| Crystal | Space group | Case | Theory | Remark | Result |
|---|---|---|---|---|---|
| Au4BrCl3 | Imm2 | - | PBE+D3(BJ) | - | speed of sound (longitudinal, polycrystalline) 1.738 km s⁻¹; shear sound speed (polycrystalline) 0.649 km s⁻¹; elastic-constant Debye temperature TD 74.57 K |
| BaTa2O6 (100) | Pbam, #55 | 6.1 Å film | GGA-PBE | - | E_vac − E_CBM 2.7 eV |
| Ga2TeSe | P63mc | neutral Te-on-Se antisite, 72-atom cell, from the pure elements | PBE+D3 | doubtful: it includes the strain energy of another functional's geometry | formation energy 0.5 eV |
| IrRu | C2/m, #12 | - | LDA | - | electronic density of states near the Fermi level (within about 0.4 eV) 0.921 states/eV per atom |
| orthorhombic PdSi (100) | - | 11.1 Å film | GGA-PBEsol | - | mean nearest-neighbour (NN) spacing 2.409 Å; extent of the slab's atomic coordinates along the surface normal 10.04 Å; closest atom–atom distance 2.362 Å |
| AlOF | Pmmn, #59 | two-dimensional structure, 3 layers | PBE0@PBE | - | E_vac − E_CBM 1.5 eV |
| Hf2ZrCN2 | P-3m1, #164 | neutral O_i center, 24-atom cell | GGA-PBEsol | - | electronic density of states near the Fermi level (within about 0.4 eV) 0.193 states/eV per atom |
| ordered Si0.5Ge0.5 | P3m1, #156 | - | GFN1-xTB (tight binding) | - | theoretical gap between the highest occupied and lowest unoccupied levels 0.163 eV |